{"compound": "Ba4N2FBr", "space_group": "R-3m", "system": "S substituting for N, 1 in 8", "method": "r²SCAN", "lattice constant a [Å]": 4.119, "lattice constant c [Å]": 43.40, "mean distance from the doped site to its 6 nearest neighbours [Å]": 3.000, "change in volume per atom [%]": 2.156}
{"compound": "K₂HfTaO₆", "space_group": "Fm3̄m", "method": "OFR2", "density of states within about 0.4 eV of the Fermi level [states/eV per atom]": 0.481}
{"compound": "In₆Al₃GaP₁₀", "space_group": "C2", "method": "SevenNet-0 (machine-learned potential)", "longitudinal speed of sound in a polycrystal [km/s]": 5.113, "transverse speed of sound in a polycrystal [km/s]": 2.706, "elastic Debye temperature [K]": 312.4}
{"compound": "Pb₂CdS₃", "space_group": "Imm2", "system": "(100) slab, t_film = 4.2 Å", "method": "r2SCAN+rVV10", "remark": "doubtful: it includes the strain energy of another functional's geometry", "surface energy [J/m2]": 0.4}
{"compound": "BaIrPdO₆", "space_group": "P312", "system": "(112̄0) slab, t_film = 7.8 Å", "method": "PBEsol", "electron affinity [eV]": 5.7}
{"compound": "MgScRhPt", "space_group": "F-43m", "system": "(110) surface, 4.5 Å film", "method": "HSE06", "remark": "doubtful: it includes the strain energy of another functional's geometry", "surface energy [J/m2]": 1.5}
{"compound": "AlB₂N₂P", "space_group": "I4̄m2", "system": "(100) slab, t_film = 5.9 Å", "method": "LDA", "remark": "doubtful: it includes the strain energy of another functional's geometry", "surface energy [J/m2]": 1.4}
{"compound": "BeHgS₂", "space_group": "R3m", "system": "(112̄0) slab, t_film = 7.5 Å", "method": "LDA+SOC", "remark": "doubtful: it includes the strain energy of another functional's geometry", "surface energy [J/m2]": 0.3}
{"compound": "YSbO3", "space_group": "R3m", "method": "r²SCAN", "formation energy [eV/atom]": -2.7}
{"compound": "IrRh₂Zn", "space_group": "I4/mmm", "method": "optPBE-vdW", "volume [Å³/atom]": 14}
{"compound": "YInSn", "space_group": "P3m1", "system": "(112̄0) slab, t_film = 9.1 Å", "method": "r²SCAN", "remark": "doubtful", "density of states within about 0.2 eV of the Fermi level [states/eV per atom]": 0.222}
{"compound": "MnCoTe₂", "space_group": "P4̄m2", "system": "nanosheet, thickness 1 layer", "method": "rVV10+SOC", "density of states within about 0.2 eV of the Fermi level [states/eV per atom]": 0.765, "largest orbital moment on one atom, in size [μB]": 0.047}
{"compound": "HfNb₃WC₅", "space_group": "R3m", "system": "Zr-on-W substitution (Zr_W), 1-in-4 replacement", "method": "OFR2", "density of states within about 0.4 eV of the Fermi level [states/eV per atom]": 0.302}
{"compound": "La₂Ni₄AgP₃", "space_group": "P4̄m2", "system": "neutral Ni self-interstitial (Niᵢ), 30-atom host supercell, chemical potentials taken from the elemental phases", "method": "BLYP", "remark": "doubtful: it includes the strain energy of another functional's geometry", "formation energy [eV]": 2.1}
{"compound": "Hf₄Zr₃C₂N₅", "space_group": "I4mm", "system": "O-on-C substitution (O_C) (next to 6 Hf), 25% O doping", "method": "r2SCAN+D3(BJ)-ATM", "density of states within about 0.4 eV of the Fermi level [states/eV per atom]": 0.288}
{"compound": "WMoSSe3", "space_group": "P-6m2", "system": "Sb substituting for Mo, 1 in 6", "method": "r2SCAN+rVV10", "lattice constant a [Å]": 3.304, "lattice constant c [Å]": 25.91, "mean distance from the doped site to its 6 nearest neighbours [Å]": 2.703, "change in volume per atom [%]": 2.161}
{"compound": "lithium barium phosphate", "space_group": "Cc", "system": "Sb-on-P substitution (Sb_P), 1-in-6 replacement", "method": "MS-PBEl", "remark": "doubtful: it includes the strain energy of another functional's geometry", "substitution energy [eV]": 5.8}
{"compound": "SnSi₁₅", "space_group": "P3m1", "system": "neutral Si vacancy (V_Si) (site 11 of 15), Sn-rich limit, 64-atom supercell", "method": "MACE-MPA-0 (machine-learned potential)", "remark": "doubtful: the cells may differ in a second way, such as a distortion that only some of them made, so their differences needn't come from the stated change", "formation energy [eV]": 3.0}
{"compound": "HfSn₂Se₆", "space_group": "P3̄1m", "system": "nanosheet, 2 monolayers", "method": "LDA", "ionization energy [eV]": 6.2}
{"compound": "TiV₂Ru", "space_group": "F4̄3m", "system": "(110) slab, t_film = 4.2 Å", "method": "HSE06", "computed band gap [eV]": 0.0}
{"compound": "Ag₃Cu₂", "space_group": "P4mm", "method": "PET-MAD-S 1.6 (machine-learned potential)", "bulk modulus [GPa]": 101}
{"compound": "InAlSe₃", "space_group": "R3m", "system": "nanosheet, thickness 1 layer", "method": "LDA+SOC", "remark": "doubtful: it includes the strain energy of another functional's geometry", "formation energy [eV/atom]": -0.6}
{"compound": "YRhAuAg", "space_group": "Pmmm", "system": "Cd-on-Ag substitution (Cd_Ag), 1-in-8 replacement", "method": "PET-OMat-S (machine-learned potential)", "substitution energy [eV]": 0.2}
{"compound": "SrMg₃SnN₄", "space_group": "Cm", "method": "WC", "mean electron effective mass [m_e]": 0.17}
{"compound": "Ta₂Ru₅Al₃", "space_group": "P1̄", "system": "Hg-on-Al substitution (Hg_Al) (site 1 of 2), 1-in-9 replacement", "method": "HSE06", "density of states within about 0.4 eV of the Fermi level [states/eV per atom]": 0.310}
{"compound": "scheelite-type calcium molybdate", "system": "(001) slab, t_film = 8.5 Å", "method": "PBEsol", "surface energy [J/m2]": 0.5}
{"compound": "CuBSSe", "space_group": "Cc", "system": "(010) surface, 7.2 Å film", "method": "HISS", "electron affinity [eV]": 3.5}
{"compound": "Sr2Ti2As2OF2", "space_group": "I4/mmm", "system": "(100) surface, 8.0 Å film", "method": "LDA", "remark": "doubtful: it includes the strain energy of another functional's geometry", "surface energy [J/m2]": 1.3}
{"compound": "WMoPt₄", "space_group": "P4/mmm", "method": "HSE06", "density of states within about 0.2 eV of the Fermi level [states/eV per atom]": 0.550}
{"compound": "ZrAuGa", "space_group": "Pnma", "system": "(110) slab, t_film = 5.2 Å", "method": "r²SCAN", "mean distance to the nearest neighbour [Å]": 2.613, "distance between the film's outermost nuclei [Å]": 4.011, "shortest distance between two atoms [Å]": 2.502}
{"compound": "Nb8AsP7", "space_group": "Amm2", "system": "neutral Nb interstitial, 32-atom cell, from the pure elements", "method": "r²SCAN", "formation energy [eV]": 6.0}
{"compound": "Co8Ge5Si3", "space_group": "R3", "system": "neutral Si-on-Ge antisite (site 3 of 3), 32-atom cell", "method": "r²SCAN", "mean outward shift of the defect site's first shell of neighbours [Å]": -0.028, "largest shift of a host atom [Å]": 0.042}